First-principles data

crystal  symmetry  case  functional  remark  result
V6Ga2C  I4/mmm  +0.75% equibiaxial strain in (100)  r2SCAN  -  average volume per atom 12.7 Å³ per atom
BaAl2SnO6  P4/mmm  -  revTPSS  -  DOS within ~0.2 eV of EF 0.191 states/eV per atom
B2Al4P3Sb3  P-4m2  -  r2SCAN  -  average volume per atom 21.2 Å³ per atom
Zr12Al5TlN6  P-62m  -  r2SCAN  -  theoretical VBM–CBM gap 0.00 eV
Ta5Cr3  P4/mmm  at the lattice parameters of Ta5Mo3  HSE06  -  DOS within ~0.2 eV of EF 0.939 states/eV per atom
Mg4Ni3In  P4/mmm  -  PBEsol  -  average volume per atom 15.5 Å³ per atom
Hf4SnS7Se3  P3m1  uniaxial [11-20] strain of +0.8%  r²SCAN+D3(BJ)  -  theoretical direct band gap 1.628 eV
TlI-type tin(II) sulfide  -  uniaxial [010] strain of -1.6%  rev-vdW-DF2  -  median energy of optical transitions 2.430 eV; elastic strain energy 1.226 meV atom⁻¹; longitudinal stress in uniaxial tension (+) or compression (−) -0.969 GPa
W2RuPt  P4/mmm  at the lattice parameters of W2RuNi  LDA  -  Fermi-surface average of vF 7.104 10⁵ m/s
LiNbIrAl  F-43m  -  HSE06  -  average volume per atom 14.3 Å³ per atom
ReMo2PtTe8  P2/m  -  r²SCAN+rVV10  -  DOS within ~0.4 eV of EF 0.768 states/eV per atom
HfTiSnS6  Cm  -  rev-vdW-DF2  doubtful  me* 0.75 mₑ